* 4H-CSi (P63mc), Ca incorporated on the C sublattice (CaC), 4H polytype, off-center Ca on the hexagonal C site, charge state +2, free-carrier scattering neglected, defect concentration 1×10²⁰ cm⁻³, directionally averaged: PBEsol (partly with r²SCAN force constants) + T-matrix and Boltzmann transport (remark: the same calculation in r2SCAN missed its lab check on dopants that give free carriers; may not be converged in the phonon mesh; rough, as its electronic state depends on the k-points) lattice thermal conductivity at 300 K with defect scattering from the mass difference only 293 W/(m·K)